Calculations on the ordered CsBr0.5Cl0.5 (11-20) surface (R-3m) (10.0 Å thin film) with LAK (remark: doubtful: it includes the strain energy of another functional's geometry) yield a surface energy σ of 0.2 J/m^2. With DFT-PBEsol, we obtain for the Cu2Rh (001) surface (I4/mmm) (5.5 Å thin film) a surface energy σ of 2.2 J/m^2. With DFT-PBEsol, we obtain for the Ta2CN (11-20) surface (P3m1) (6.5 Å thin film) a surface energy σ of 1.8 J/m^2. Calculations on the (100) surface plane of CrAs (chromium arsenide) (Pnma) (5.6 Å thin film) with DFT (LDA) (remark: doubtful: it includes the strain energy of another functional's geometry) yield a surface energy σ of 2.1 J/m^2.